{"formula": "c-Si", "case": "nearest-neighbor Al_Si–N_Si pair, charge -1, spin 1/2, about Cs symmetry, nucleus: Si with 4 Si at 2.36 Å, 5.87 Å from the atom with the most spin", "xc": "DD-PBE0 on HSE06 geometries", "remark": "the isotropic part lacks core polarization", "²⁹Si isotropic hyperfine coupling constant [MHz]": -18.4, "anisotropic ²⁹Si hyperfine constant b (A∥ = a + 2b) [MHz]": -1.84}